DFT results

Compound	Symmetry	System	Method	Strain-induced change in total energy [meV/atom]	Tension-positive uniaxial stress [GPa]
ordered In$_{0.75}$Al$_{0.25}$As$_{0.5}$Sb$_{0.5}$	Cmm2, orthorhombic	uniaxial strain ∥ [010]: -1%	DFT-r2SCAN	0.724	-0.769